Calculated properties

MgHgZn2Se4 (I-42m), Se vacancy, in the growth that favours it most | r2SCAN+rVV10 with HSE06 band edges | defect formation enthalpy with the Fermi energy at midgap: 1.85 eV
Zn3(AsO4)2 (P21/c), Zn vacancy, site 4e at 0.02 0.14 0.61, in the growth that favours it most | r2SCAN with HSE06 band edges | defect formation enthalpy with the Fermi energy at midgap: 2.67 eV
6H-ZnS (P63mc), interstitial S, in the growth that favours it most | r2SCAN with HSE06 band edges | defect formation enthalpy with the Fermi energy at midgap: 2.21 eV
Ba$_{6}$Te$_{3}$SeS$_{2}$ (No. 12), nitrogen on the selenium site (NSe), in the growth that favours it most | r2SCAN+rVV10 with HSE06 band edges | defect formation enthalpy with the Fermi energy at midgap: 1.88 eV
wurtzite-stannite Cu$_{2}$HgGeS$_{4}$, mercury-on-copper antisite defect (HgCu), in the growth that favours it most | r2SCAN with HSE06 band edges (remark: further charges may be stable) | defect formation enthalpy with the Fermi energy at midgap: 0.43 eV
In$_{3}$AlSb$_{4}$ (No. 215), interstitial hydrogen (H$_{i}$), in the growth that favours it most | r2SCAN+rVV10 with HSE06 band edges | defect formation enthalpy with the Fermi energy at midgap: 1.85 eV
Zn$_{3}$Mo$_{2}$O$_{9}$ (No. 11), cerium on the zinc site (CeZn), site 2a at 0 0 0, in the growth that favours it most | r2SCAN with HSE06 band edges | defect formation enthalpy with the Fermi energy at midgap: 1.27 eV
Sn$_{2}$TeS$_{3}$ (No. 12), nitrogen on the sulfur site (NS), site 4i at 0.03 0 0.83, in the growth that favours it most | r2SCAN+rVV10 with HSE06 band edges | defect formation enthalpy with the Fermi energy at midgap: 2.71 eV
γ-Sr$_{2}$GeSe$_{4}$, strontium monovacancy (VSr), site 4b at 0.25 0.19 0.45, in the growth that favours it most | r2SCAN+rVV10 with HSE06 band edges (remark: further charges may be stable) | defect formation enthalpy with the Fermi energy at midgap: 0.79 eV
InSbSe (No. 6), arsenic on the selenium site (AsSe), site 1a at 0.6 0 0.86, in the growth that favours it most | r2SCAN+rVV10 with HSE06 band edges | defect formation enthalpy with the Fermi energy at midgap: 0.50 eV
3C-aluminium nitride, silicon on the aluminum site (SiAl), in the growth that favours it most | r2SCAN with HSE06 band edges | defect formation enthalpy with the Fermi energy at midgap: -0.98 eV
scheelite-type strontium tungsten oxide, lanthanum on the strontium site (LaSr), in the growth that favours it most | r2SCAN with HSE06 band edges (remark: further charges may be stable) | defect formation enthalpy with the Fermi energy at midgap: -1.13 eV